First-principles data

gas-phase reaction MgCl(NiPr₂)⁻ → MgCl + NiPr₂⁻
functional: ωB97M-V//ωB97X-D3(BJ)
remark: not checked against measurements
fragmentation energy at 0 K: 2.80 eV

gas-phase release of a singly charged chlorine cation from YCl₂(NiPr₂)⁺ to form YCl(NiPr₂)
functional: ωB97M-V//ωB97X-D3(BJ)
remark: not checked against measurements
fragmentation energy at 0 K: 11.02 eV